First-principles data

[PBEsol+DMFT] orthorhombic Ir3Co (space group Imm2): largest lasting moment of a d shell in the paramagnet = 0.803 μB, largest instantaneous moment of a d shell = 1.664 μB, mass enhancement of the quasiparticles = 1.586
[hybrid DFT (HSE06)] Sc2Co3Al (space group P63/mmc), (10-10) surface, 13.0 Å film: calculated band gap = 0.0 eV
[DFT (r2SCAN)] CrCo3 (space group Pm-3m), (111) surface, 6.0 Å film (remark: doubtful: the cells may be in different spin or electronic states, so their differences needn't come from the stated change): net moment = 1.2 μB/atom
[PBEsol+D3(BJ)] tetragonal Na2H4AlO4Cl (space group P4/nmm), neutral Al_Na, 48-atom supercell, referenced to the pure elements (remark: doubtful: it includes the strain energy of another functional's geometry): defect formation energy = 4.4 eV
[DFT (r2SCAN)] rhombohedral CaSc4NiO8 (space group R3m): lattice constant a = 6.334 Å, lattice constant c = 15.11 Å
[r²SCAN+D3(BJ)-ATM] Bi2Sb4SeTe8, neutral Se-on-Sb antisite (site 3 of 4) in a sheet, 30-atom cell, from the pure elements (remark: doubtful: it includes the strain energy of another functional's geometry): defect formation energy = 1.3 eV
[DFT-PBEsol] YBiO4 (space group C2/c), (010) surface, 16.6 Å film: surface energy = 1.4 J/m2
[hybrid DFT (HSE06)] rhombohedral TiHf2NbC4 (space group R3m), (11-20)-oriented surface, film 6.4 angstroms in thickness: work function = 3.3 eV